Crystal; Functional; Remark; Exchange frequency per pathway with a surface atom at 25 °C [s⁻¹]; Exchange frequency per pathway with a surface atom at 100 °C [s⁻¹]; Exchange frequency per pathway with a surface atom at 250 °C [s⁻¹]; Exchange frequency per pathway with a surface atom at 400 °C [s⁻¹]
isolated Mg adatom on Au(100); transition-state theory on PBEsol with r2SCAN+rVV10's prefactor; "the same calculation in r2SCAN+rVV10 missed its lab check on barriers; the prefactor is assumed, and may be tenfold off"; 3.9e+06; 6.8e+07; 1.8e+09; 1.1e+10